First-principles data

Q: What does r2SCAN on HSE06 geometries give for a La–Ga defect pair (La_Hf–Ga_Hf) in ordered Hf₀.₅Zr₀.₅O₂ (Pc) (polar orthorhombic phase, Hf and Zr in alternate (001) planes, charge -1, spin 1/2, about C1 symmetry, nucleus: Zr with 7 O at 2.05 to 2.32 Å, 2.15 Å from the atom with the most spin) (remark: this charge is never the stable one; the isotropic part is numerically unsure by about 3 MHz; the isotropic part lacks core polarization; in a test radical the isotropic part was over 25% off the all-electron value)?
A: The isotropic ⁹¹Zr HFCC is -6.26 MHz.

Q: What does hybrid DFT (HSE06) give for a Nb–N defect pair (Nb_Zr–N_O) in baddeleyite (zirconium oxide) (charge -1, spin 1/2, on the O site with 4 Zr at a mean 2.21 Å, about C1 symmetry, nucleus: Zr with 7 O at 2.05 to 2.28 Å, 3.43 Å from the atom with the most spin) (remark: hardly checked against measurements for such a metal; the isotropic part is numerically unsure by about 3 MHz; the isotropic part lacks core polarization)?
A: The isotropic ⁹¹Zr HFCC is -9.27 MHz.